DFT results

Y3Zn9In2 (space group Immm) was studied in r²SCAN, where its volume-normalized absorption cross section of a small nanosphere in water (400–700 nm) equals 16 μm²/μm³ and its volume-normalized absorption cross section of a small nanosphere in water (700–1350 nm) equals 4.6 μm²/μm³. PdSbAs (space group P213) was studied in r²SCAN, where its volume-normalized absorption cross section of a small nanosphere in water (400–700 nm) equals 9.0 μm²/μm³ and its volume-normalized absorption cross section of a small nanosphere in water (700–1350 nm) equals 2.8 μm²/μm³. Sc2Ir3Al9 (space group Cmcm) was studied in r²SCAN, where its volume-normalized absorption cross section of a small nanosphere in water (400–700 nm) equals 11 μm²/μm³ and its volume-normalized absorption cross section of a small nanosphere in water (700–1350 nm) equals 5.3 μm²/μm³. rhombohedral Pd3Mg2P (space group No. 166) was studied in r²SCAN, where its volume-normalized absorption cross section of a small nanosphere in water (400–700 nm) equals 20 μm²/μm³ and its volume-normalized absorption cross section of a small nanosphere in water (700–1350 nm) equals 5.3 μm²/μm³. tetragonal CuIrRu (space group No. 129) was studied in r²SCAN, where its volume-normalized absorption cross section of a small nanosphere in water (400–700 nm) equals 7.6 μm²/μm³ and its volume-normalized absorption cross section of a small nanosphere in water (700–1350 nm) equals 2.4 μm²/μm³. Within r²SCAN, orthorhombic Zn4CuIr (space group No. 63) is found to have a volume-normalized absorption cross section of a small nanosphere in water (400–700 nm) of 16 μm²/μm³ and a volume-normalized absorption cross section of a small nanosphere in water (700–1350 nm) of 5.2 μm²/μm³. tetragonal Ga4In4Mg (space group No. 139) was studied in r²SCAN, where its volume-normalized absorption cross section of a small nanosphere in water (400–700 nm) equals 3.0 μm²/μm³ and its volume-normalized absorption cross section of a small nanosphere in water (700–1350 nm) equals 0.87 μm²/μm³. Within r²SCAN, orthorhombic InRh2Si (space group No. 63) is found to have a volume-normalized absorption cross section of a small nanosphere in water (400–700 nm) of 17 μm²/μm³ and a volume-normalized absorption cross section of a small nanosphere in water (700–1350 nm) of 8.0 μm²/μm³. monoclinic SnPtP (space group No. 14) was studied in r²SCAN, where its volume-normalized absorption cross section of a small nanosphere in water (400–700 nm) equals 6.8 μm²/μm³ and its volume-normalized absorption cross section of a small nanosphere in water (700–1350 nm) equals 2.4 μm²/μm³. Within r²SCAN, monoclinic AgCu3 (space group No. 12) is found to have a volume-normalized absorption cross section of a small nanosphere in water (400–700 nm) of 31 μm²/μm³ and a volume-normalized absorption cross section of a small nanosphere in water (700–1350 nm) of 0.84 μm²/μm³. rhombohedral Sc3Y2 (space group No. 166) was studied in r²SCAN, where its volume-normalized absorption cross section of a small nanosphere in water (400–700 nm) equals 22 μm²/μm³ and its volume-normalized absorption cross section of a small nanosphere in water (700–1350 nm) equals 6.7 μm²/μm³. Within r²SCAN, hexagonal Al5La (space group No. 191) is found to have a volume-normalized absorption cross section of a small nanosphere in water (400–700 nm) of 10 μm²/μm³ and a volume-normalized absorption cross section of a small nanosphere in water (700–1350 nm) of 2.6 μm²/μm³. cubic InIrCoTi (space group No. 216) was studied in r²SCAN, where its volume-normalized absorption cross section of a small nanosphere in water (400–700 nm) equals 7.8 μm²/μm³ and its volume-normalized absorption cross section of a small nanosphere in water (700–1350 nm) equals 3.9 μm²/μm³. Within r²SCAN, tetragonal Al3Ag4MgCa2 (space group No. 115) is found to have a volume-normalized absorption cross section of a small nanosphere in water (400–700 nm) of 33 μm²/μm³ and a volume-normalized absorption cross section of a small nanosphere in water (700–1350 nm) of 3.2 μm²/μm³. Within r²SCAN, cubic CuIrRhSi (space group No. 216) is found to have a volume-normalized absorption cross section of a small nanosphere in water (400–700 nm) of 17 μm²/μm³ and a volume-normalized absorption cross section of a small nanosphere in water (700–1350 nm) of 5.8 μm²/μm³. Within r²SCAN, tetragonal Ag3ScCa2 (space group No. 123) is found to have a volume-normalized absorption cross section of a small nanosphere in water (400–700 nm) of 42 μm²/μm³ and a volume-normalized absorption cross section of a small nanosphere in water (700–1350 nm) of 7.0 μm²/μm³. Within r²SCAN, tetragonal AlPtRhHf (space group No. 119) is found to have a volume-normalized absorption cross section of a small nanosphere in water (400–700 nm) of 12 μm²/μm³ and a volume-normalized absorption cross section of a small nanosphere in water (700–1350 nm) of 3.8 μm²/μm³. Within r²SCAN, tetragonal Sn9MgY2 (space group No. 123) is found to have a volume-normalized absorption cross section of a small nanosphere in water (400–700 nm) of 8.9 μm²/μm³ and a volume-normalized absorption cross section of a small nanosphere in water (700–1350 nm) of 1.8 μm²/μm³. cubic Ni3Sc (space group No. 221) was studied in r²SCAN, where its volume-normalized absorption cross section of a small nanosphere in water (400–700 nm) equals 11 μm²/μm³ and its volume-normalized absorption cross section of a small nanosphere in water (700–1350 nm) equals 2.9 μm²/μm³. Within r²SCAN, cubic Co8N (space group No. 225) is found to have a volume-normalized absorption cross section of a small nanosphere in water (400–700 nm) of 13 μm²/μm³ and a volume-normalized absorption cross section of a small nanosphere in water (700–1350 nm) of 4.3 μm²/μm³. Within r²SCAN, tetragonal Ga4Ag3MgCa2 (space group No. 115) is found to have a volume-normalized absorption cross section of a small nanosphere in water (400–700 nm) of 29 μm²/μm³ and a volume-normalized absorption cross section of a small nanosphere in water (700–1350 nm) of 3.0 μm²/μm³. Within r²SCAN, Ir2B (space group P63/mmc) is found to have a volume-normalized absorption cross section of a small nanosphere in water (400–700 nm) of 14 μm²/μm³ and a volume-normalized absorption cross section of a small nanosphere in water (700–1350 nm) of 4.8 μm²/μm³. Within r²SCAN, rhombohedral AlAu4Mg2Y (space group No. 166) is found to have a volume-normalized absorption cross section of a small nanosphere in water (400–700 nm) of 14 μm²/μm³ and a volume-normalized absorption cross section of a small nanosphere in water (700–1350 nm) of 3.9 μm²/μm³. Within r²SCAN, monoclinic Zn3Rh2Sr2 (space group No. 12) is found to have a volume-normalized absorption cross section of a small nanosphere in water (400–700 nm) of 24 μm²/μm³ and a volume-normalized absorption cross section of a small nanosphere in water (700–1350 nm) of 7.1 μm²/μm³. Within r²SCAN, tetragonal Os2AcSi2 (space group No. 139) is found to have a volume-normalized absorption cross section of a small nanosphere in water (400–700 nm) of 14 μm²/μm³ and a volume-normalized absorption cross section of a small nanosphere in water (700–1350 nm) of 9.0 μm²/μm³. Within r²SCAN, tetragonal SnPd2Mg3 (space group No. 123) is found to have a volume-normalized absorption cross section of a small nanosphere in water (400–700 nm) of 18 μm²/μm³ and a volume-normalized absorption cross section of a small nanosphere in water (700–1350 nm) of 2.6 μm²/μm³. Within r²SCAN, orthorhombic In3Au2AgY2Ba (space group No. 38) is found to have a volume-normalized absorption cross section of a small nanosphere in water (400–700 nm) of 17 μm²/μm³ and a volume-normalized absorption cross section of a small nanosphere in water (700–1350 nm) of 4.4 μm²/μm³. Hf3Rh2Ga3 (space group P-62m) was studied in r²SCAN, where its volume-normalized absorption cross section of a small nanosphere in water (400–700 nm) equals 13 μm²/μm³ and its volume-normalized absorption cross section of a small nanosphere in water (700–1350 nm) equals 4.2 μm²/μm³. tetragonal AuRhFe2 (space group No. 123) was studied in r²SCAN, where its volume-normalized absorption cross section of a small nanosphere in water (400–700 nm) equals 13 μm²/μm³ and its volume-normalized absorption cross section of a small nanosphere in water (700–1350 nm) equals 4.7 μm²/μm³. orthorhombic GaZn (space group No. 63) was studied in r²SCAN, where its volume-normalized absorption cross section of a small nanosphere in water (400–700 nm) equals 4.1 μm²/μm³ and its volume-normalized absorption cross section of a small nanosphere in water (700–1350 nm) equals 1.5 μm²/μm³. orthorhombic Rh5TaTi2 (space group No. 55) was studied in r²SCAN, where its volume-normalized absorption cross section of a small nanosphere in water (400–700 nm) equals 8.2 μm²/μm³ and its volume-normalized absorption cross section of a small nanosphere in water (700–1350 nm) equals 3.5 μm²/μm³. orthorhombic Zn4Au2Pd (space group No. 65) was studied in r²SCAN, where its volume-normalized absorption cross section of a small nanosphere in water (400–700 nm) equals 25 μm²/μm³ and its volume-normalized absorption cross section of a small nanosphere in water (700–1350 nm) equals 2.1 μm²/μm³.